Simulation summary

orthorhombic Cl5Ge2Rb (space group Cmcm, orthorhombic) was studied in r²SCAN+rVV10 shifted to the HSE06 gap, where its long-wavelength index of refraction equals 2.16, its high-frequency dielectric constant ε∞ equals 4.65, its 589 nm refractive index equals 2.34, its zero-frequency electronic birefringence Δn(0) equals 0.450, its 589 nm birefringence equals 0.717 and its Vd equals 6.0.
Within r²SCAN shifted to the HSE06 gap, MgAm2(BO3)2 (space group C2/m) is found to have a long-wavelength index of refraction of 2.18, a high-frequency dielectric constant ε∞ of 4.74, a 589 nm refractive index of 2.53, a zero-frequency electronic birefringence Δn(0) of 0.176, a 589 nm birefringence of 0.384 and a lowest photon energy with direct absorption coefficient α_dir ≥ 1 μm⁻¹ of 1.78 eV.
Within r²SCAN+U shifted to the HSE06 gap, orthorhombic CrGdO3 (space group Pnma, orthorhombic) is found to have a long-wavelength index of refraction of 2.15, a high-frequency dielectric constant ε∞ of 4.61, a 589 nm refractive index of 2.19, a zero-frequency electronic birefringence Δn(0) of 0.027, a 589 nm birefringence of 0.030 and a Vd of 36.
BiNiO(AsO4) (space group P-1) was studied in r²SCAN+U shifted to the HSE06 gap, where its long-wavelength index of refraction equals 2.05, its high-frequency dielectric constant ε∞ equals 4.19, its 589 nm refractive index equals 2.10, its zero-frequency electronic birefringence Δn(0) equals 0.064, its 589 nm birefringence equals 0.070 and its Vd equals 27.
Within r²SCAN shifted to the HSE06 gap, trigonal KO8Os2Rb3 (space group P-3m1, trigonal) is found to have a long-wavelength index of refraction of 1.81, a high-frequency dielectric constant ε∞ of 3.26, a 589 nm refractive index of 1.88, a zero-frequency electronic birefringence Δn(0) of 0.064, a 589 nm birefringence of 0.065 and a lowest photon energy with direct absorption coefficient α_dir ≥ 1 μm⁻¹ of 2.55 eV.
Within r²SCAN shifted to the HSE06 gap, monoclinic B4O12PrSc3 is found to have a long-wavelength index of refraction of 1.80, a high-frequency dielectric constant ε∞ of 3.22, a 589 nm refractive index of 1.82, a zero-frequency electronic birefringence Δn(0) of 0.068, a 589 nm birefringence of 0.071 and a Vd of 53.
Within r²SCAN shifted to the HSE06 gap, tetragonal Li4STe (space group P4/mmm, tetragonal) is found to have a long-wavelength index of refraction of 2.08, a high-frequency dielectric constant ε∞ of 4.32, a 589 nm refractive index of 2.16, a zero-frequency electronic birefringence Δn(0) of 0.026, a 589 nm birefringence of 0.033 and a Vd of 19.
Within r²SCAN+rVV10 shifted to the HSE06 gap, triclinic Br8NaPuSn2 (space group P-1, triclinic) is found to have a long-wavelength index of refraction of 1.97, a high-frequency dielectric constant ε∞ of 3.89, a 589 nm refractive index of 2.03, a zero-frequency electronic birefringence Δn(0) of 0.033, a 589 nm birefringence of 0.041 and a Vd of 21.
triclinic C12H22B12Cl12N4 (space group P-1, triclinic) was studied in r²SCAN+rVV10 shifted to the HSE06 gap, where its long-wavelength index of refraction equals 1.73, its high-frequency dielectric constant ε∞ equals 2.98, its 589 nm refractive index equals 1.75, its zero-frequency electronic birefringence Δn(0) equals 0.077, its 589 nm birefringence equals 0.083 and its Vd equals 41.
triclinic F12Rb5Ti2 (space group P1, triclinic) was studied in r²SCAN+U shifted to the HSE06 gap, where its long-wavelength index of refraction equals 1.46, its high-frequency dielectric constant ε∞ equals 2.12, its 589 nm refractive index equals 1.46, its zero-frequency electronic birefringence Δn(0) equals 0.010, its 589 nm birefringence equals 0.011 and its lowest photon energy with direct absorption coefficient α_dir ≥ 1 μm⁻¹ equals 6.23 eV.
monoclinic AuBr3Cs6H2 (space group C2/m, monoclinic) was studied in r²SCAN+rVV10 shifted to the HSE06 gap, where its long-wavelength index of refraction equals 1.72, its high-frequency dielectric constant ε∞ equals 2.96, its 589 nm refractive index equals 1.77, its zero-frequency electronic birefringence Δn(0) equals 0.002, its 589 nm birefringence equals 0.002 and its Vd equals 20.
triclinic AgEuF6Rb2 (space group P-1, triclinic) was studied in r²SCAN shifted to the HSE06 gap, where its long-wavelength index of refraction equals 1.61, its high-frequency dielectric constant ε∞ equals 2.59, its 589 nm refractive index equals 1.73, its zero-frequency electronic birefringence Δn(0) equals 0.091, its 589 nm birefringence equals 0.170 and its lowest photon energy with direct absorption coefficient α_dir ≥ 1 μm⁻¹ equals 2.73 eV.
monoclinic F6HgKPd (space group C2, monoclinic) was studied in r²SCAN shifted to the HSE06 gap, where its long-wavelength index of refraction equals 1.59, its high-frequency dielectric constant ε∞ equals 2.52, its 589 nm refractive index equals 1.62, its zero-frequency electronic birefringence Δn(0) equals 0.102, its 589 nm birefringence equals 0.114 and its Vd equals 27.
monoclinic Br6KRb3Tl2 (space group C2/m, monoclinic) was studied in r²SCAN+rVV10 shifted to the HSE06 gap, where its long-wavelength index of refraction equals 1.79, its high-frequency dielectric constant ε∞ equals 3.19, its 589 nm refractive index equals 1.83, its zero-frequency electronic birefringence Δn(0) equals 0.008, its 589 nm birefringence equals 0.010 and its Vd equals 24.
Within r²SCAN shifted to the HSE06 gap, orthorhombic Cs2P4SiZn3 (space group C222, orthorhombic) is found to have a long-wavelength index of refraction of 2.70, a high-frequency dielectric constant ε∞ of 7.28, a 589 nm refractive index of 2.96, a zero-frequency electronic birefringence Δn(0) of 0.277, a 589 nm birefringence of 0.431 and a lowest photon energy with direct absorption coefficient α_dir ≥ 1 μm⁻¹ of 2.29 eV.
cubic OSeZr (space group P2_13, cubic) was studied in r²SCAN shifted to the HSE06 gap, where its long-wavelength index of refraction equals 2.76, its high-frequency dielectric constant ε∞ equals 7.60, its 589 nm refractive index equals 2.94, its Vd equals 13, its lowest photon energy with direct absorption coefficient α_dir ≥ 1 μm⁻¹ equals 3.62 eV and its computed absorption threshold measured from the band-gap energy equals 0.67 eV.
monoclinic HgO4Y2 (space group C2/m, monoclinic) was studied in r²SCAN shifted to the HSE06 gap, where its long-wavelength index of refraction equals 2.05, its high-frequency dielectric constant ε∞ equals 4.21, its 589 nm refractive index equals 2.10, its zero-frequency electronic birefringence Δn(0) equals 0.140, its 589 nm birefringence equals 0.155 and its Vd equals 28.
Within r²SCAN shifted to the HSE06 gap, trigonal Ge2MnS14Y6 (space group P3, trigonal) is found to have a long-wavelength index of refraction of 2.53, a high-frequency dielectric constant ε∞ of 6.39, a 589 nm refractive index of 2.67, a zero-frequency electronic birefringence Δn(0) of 0.032, a 589 nm birefringence of 0.037 and a lowest photon energy with direct absorption coefficient α_dir ≥ 1 μm⁻¹ of 2.72 eV.
Within r²SCAN+rVV10 shifted to the HSE06 gap, triclinic C12H12HgI2N2 (space group P-1, triclinic) is found to have a long-wavelength index of refraction of 1.94, a high-frequency dielectric constant ε∞ of 3.75, a 589 nm refractive index of 2.02, a zero-frequency electronic birefringence Δn(0) of 0.280, a 589 nm birefringence of 0.327 and a Vd of 15.
monoclinic AgAsCeO5 (space group C2/c, monoclinic) was studied in r²SCAN shifted to the HSE06 gap, where its long-wavelength index of refraction equals 1.92, its high-frequency dielectric constant ε∞ equals 3.67, its 589 nm refractive index equals 1.98, its zero-frequency electronic birefringence Δn(0) equals 0.155, its 589 nm birefringence equals 0.178 and its Vd equals 18.
La2S3 (space group Pnma) was studied in r²SCAN+rVV10 shifted to the HSE06 gap, where its long-wavelength index of refraction equals 2.60, its high-frequency dielectric constant ε∞ equals 6.76, its 589 nm refractive index equals 2.83, its zero-frequency electronic birefringence Δn(0) equals 0.036, its 589 nm birefringence equals 0.099 and its lowest photon energy with direct absorption coefficient α_dir ≥ 1 μm⁻¹ equals 2.49 eV. As measured, La2S3 (γ, Th3P4-defect structure, I-43d) has a refractive index of 2.8 (at 550 nm) and an electronic permittivity of 7.
Within r²SCAN+U shifted to the HSE06 gap, BaHoFe4O7 (space group P1) is found to have a long-wavelength index of refraction of 2.07, a high-frequency dielectric constant ε∞ of 4.29, a 589 nm refractive index of 2.28, a zero-frequency electronic birefringence Δn(0) of 0.092, a 589 nm birefringence of 0.393 and a lowest photon energy with direct absorption coefficient α_dir ≥ 1 μm⁻¹ of 2.22 eV.
Within r²SCAN shifted to the HSE06 gap, LiCd2IO6 (space group R-3) is found to have a long-wavelength index of refraction of 1.94, a high-frequency dielectric constant ε∞ of 3.78, a 589 nm refractive index of 1.98, a zero-frequency electronic birefringence Δn(0) of 0.015, a 589 nm birefringence of 0.015 and a Vd of 34.
rhombohedral F6GeK2Zn (space group R-3, rhombohedral) was studied in r²SCAN shifted to the HSE06 gap, where its long-wavelength index of refraction equals 1.61, its high-frequency dielectric constant ε∞ equals 2.60, its 589 nm refractive index equals 1.64, its zero-frequency electronic birefringence Δn(0) equals 0.004, its 589 nm birefringence equals 0.003 and its Vd equals 33.